Calculated properties

Task: estimate the MACE-MPA-0 (machine-learned potential) result for Na2LiCoH6 (space group P-3m1).
Answer: compression modulus 32 GPa

Q: What does DFT (r2SCAN) give for Hf8Ti4OsRu3 (space group I4/mmm)?
A: The near-Fermi-level density of states (DOS, window half-width ≈ 0.4 eV) is 1.049 states/eV per atom.

Q: What does DFT (r2SCAN) give for a substitutional cobalt impurity at the nickel site (Co_Ni) (next to 12 Ni) in Fe3Ni13 (space group P-6m2) (site fraction 1/39) (remark: doubtful: it includes the strain energy of another functional's geometry)?
A: The substitutional energy is -0.15 eV.

Q: What does MS-PBEl give for SrCaAuAl (space group Amm2) (remark: doubtful: it includes the strain energy of another functional's geometry)?
A: The ΔHf is -0.48 eV atom⁻¹.

Task: estimate the DFT (r2SCAN) result for TiRh6Al5 (space group Cmmm).
Answer: near-Fermi-level density of states (DOS, window half-width ≈ 0.4 eV) 0.463 states/eV per atom

Q: What does SCAN+rVV10 give for a neutral gallium vacancy defect (Vac_Ga) (site 1 of 3) in Sc2In3Ga3N8 (space group Cm) (32-atom host supercell, chemical potentials taken from the elemental phases) (remark: doubtful: it includes the strain energy of another functional's geometry)?
A: The formation energy is 6.71 eV.

Q: What does MS-PBEl give for HfZrS3 (space group C2/m)?
A: The near-Fermi-level density of states (DOS, window half-width ≈ 0.4 eV) is 0.390 states/eV per atom.

Q: What does BEEF-vdW give for Zn substituting for Si (3-fold site) in Yb3Si5 (space group P31m) (1 in 15) (remark: doubtful: it includes the strain energy of another functional's geometry)?
A: The substitutional energy is 0.62 eV.

Task: estimate the DFT (r2SCAN) result for a neutral Te-on-Mn antisite in a sheet of TaMnTe2 (32-atom cell) (remark: doubtful).
Answer: work function φ 4.42 eV

Task: estimate the hybrid DFT (HSE06) result for LiTlHgTe2 (space group C2/m).
Answer: ΔHf -0.54 eV atom⁻¹

Q: What does DFT (r2SCAN) give for Ca6AlFeO2 (space group Fm-3m)?
A: The near-Fermi-level density of states (DOS, window half-width ≈ 0.4 eV) is 0.887 states/eV per atom, the spin polarisation near the Fermi level is -40.69 %, the maximum site-projected spin moment is 2.888 μ_B and the mixing energy relative to Ca3AlO and Ca3FeO in the Pm-3m structure is 10.60 meV per atom.

Q: What does HISS give for a substitutional indium impurity at the silver site (In_Ag) (14-fold site) in Ca2ScAg3 (space group P4/mmm) (site fraction 1/12)?
A: The near-Fermi-level density of states (DOS, window half-width ≈ 0.4 eV) is 0.573 states/eV per atom.

Q: What does DFT (PBEsol) give for YHfNi2Al4 (space group Amm2)?
A: The ΔHf is -0.62 eV atom⁻¹.

Task: estimate the DFT (PBEsol) result for a (010) slab of BaPb4Se5 (space group Immm) (6.2 Å slab).
Answer: conduction band minimum below the vacuum level 3.05 eV

Task: estimate the DFT (PBEsol) result for Ba6SiGeO2 (space group I-42m).
Answer: volume per atom 29.9 Å³ per atom

Q: What does DFT (PBEsol) give for Ba5LaO6 (space group C2/m)?
A: The near-Fermi-level density of states (DOS, window half-width ≈ 0.4 eV) is 0.190 states/eV per atom.

Q: What does MEAM (force field) give for Mn3Co5Ni2 (space group P4mm) (remark: not the ground state)?
A: The compression modulus is 179 GPa.

Q: What does DFT (PBEsol) give for a (001) slab of AgAl3 (space group P4/nmm) (15.8 Å slab)?
A: The surface formation energy is 1.19 J m-2.

Task: estimate the DFT-LDA result for a sheet of CoCl3 (space group C2/m) (1 layer).
Answer: orientationally averaged effective hole mass (harmonic average) 2.935 mₑ

Q: What does HSE12 give for a substitutional scandium impurity at the polonium site (Sc_Po) in PoSbBr (space group P3m1) (site fraction 1/9) (remark: doubtful)?
A: The calculated largest spacing between adjacent energy levels near the Fermi level is 0.603 eV and the calculated energy gap between occupied and unoccupied states is 0.603 eV.

Q: What does MACE-MPA-0 (machine-learned potential) give for a neutral gold vacancy defect (Vac_Au) in CsAuCdSe2 (space group C2/m) (30-atom host supercell, chemical potentials taken from the elemental phases)?
A: The formation energy is 0.34 eV.

Task: estimate the hybrid DFT (HSE06) result for Rb2PdP2 (space group Cmcm).
Answer: a-axis lattice constant 6.641 angstrom, length of lattice vector b 14.52 angstrom and unit-cell edge length c 6.092 angstrom

Task: estimate the MACE-MPA-0 (machine-learned potential) result for the (10-10) surface of Ni5Al (space group P-62m) (3.7 Å film).
Answer: surface formation energy 2.42 J m-2

Task: estimate the DFT (r2SCAN) result for CaMg4Sn3 (space group P4/mmm).
Answer: near-Fermi-level density of states (DOS, window half-width ≈ 0.4 eV) 0.188 states/eV per atom